First-principles data

Task: estimate the r2SCAN+rVV10 result for the reaction Ru(acac)2(CO)2 → Ru(acac)2(CO)* + CO (Ru(acac)2(CO)2 = bis(acetylacetonato)dicarbonylruthenium) on OH-terminated amorphous SiO$_2$ (4.1 OH nm⁻²) (1.45 nm² surface unit cell) (remark: this method missed its lab check on barriers; one patch of a glass that a learned potential made; the slab has a lower form).
Answer: surface reaction barrier starting from the adsorbed state 2.14 eV and E$_{TS}$ relative to the separated reactants 0.81 eV

Q: What does rev-vdW-DF2//r2SCAN+rVV10 give for the etch step (*Si)2(*SiH)CH + HCl(g) → (*Si)2CH2 + *SiHCl (HCl breaking the C-Si dimer bond; C in place of the reacting Si atom) on silicon (100) surface in the 2×1 reconstruction with one hydrogen atom at each end of every dimer (1.18 nm² supercell) (remark: r2SCAN+rVV10 missed its lab check on barriers)?
A: The E$_{act}$ (adsorbed reactants → TS) is 1.59 eV, the TS energy relative to isolated reactants is 1.34 eV, the backward barrier is 3.07 eV and the overall barrier height (largest energy of any state relative to any preceding state) is 1.59 eV.